First-principles data

hybrid DFT (HSE06) gives an atomically thin sheet of BiScSe<sub>2</sub>Te (bilayer, 180° twist, Te on top of Sc) a calculated minimum vertical band gap of 0.706 eV.

HSE06@PBE gives an atomically thin sheet of molybdenum ditelluride (2L, θ = 180°, Te-over-hollow registry) a calculated minimum vertical band gap of 1.621 eV.

hybrid DFT (HSE06) gives an atomically thin sheet of MoSTe a calculated minimum vertical band gap of 2.089 eV.

HSE06@PBE predicts that an atomically thin sheet of SSeZr has a calculated minimum vertical band gap of 2.319 eV.

LAK predicts that a sheet of GeBi2SeTe3 (two layers, turned 180°, Te over Se) (remark: doubtful: the gap is so narrow that the bands may be crossed or inverted) has a calculated minimum vertical band gap of 0.175 eV.

hybrid DFT (HSE06) predicts that an atomically thin sheet of BiSbSeTe<sub>2</sub> has a calculated minimum vertical band gap of 1.454 eV.

hybrid DFT (HSE06) predicts that a sheet of SnS2 (two layers, parallel, S over a deeper S) has a calculated minimum vertical band gap of 2.592 eV.

rVV10 gives an atomically thin sheet of BiSbSe<sub>2</sub>Te (bilayer, 0° twist, Se atop Bi) a calculated minimum vertical band gap of 0.641 eV.

PBE+D3(BJ) gives an atomically thin sheet of lead(II) iodide (bilayer, one layer rotated by 180°, I directly above I) a calculated minimum vertical band gap of 2.631 eV.

HSEsol gives an atomically thin sheet of InSScTe<sub>2</sub> (bilayer, 0° twist, S atop Te) a calculated minimum vertical band gap of 1.242 eV.

r²SCAN+D4 predicts that a sheet of InGaS2 (two layers, turned 180°, S over S) has a calculated minimum vertical band gap of 2.109 eV.

HSE06@PBE gives an atomically thin sheet of indium monosulfide (2L, θ = 180°, S-over-hollow registry) a calculated minimum vertical band gap of 2.086 eV.

BLYP gives an atomically thin sheet of SeTeW (bilayer, 180° twist, Te on top of Se) a calculated minimum vertical band gap of 0.773 eV.

LDA (VWN) gives an atomically thin sheet of GaInSSe (bilayer, 0° twist, Se at the hollow site) a calculated minimum vertical band gap of 1.143 eV.

optB88-vdW predicts that an atomically thin sheet of zirconium(IV) sulfide (parallel-stacked bilayer, S on top of S) has a calculated minimum vertical band gap of 1.669 eV.

HSE06@PBE gives an atomically thin sheet of AlCdInS<sub>4</sub> (bilayer, one layer rotated by 180°, S directly above S) a calculated minimum vertical band gap of 1.875 eV.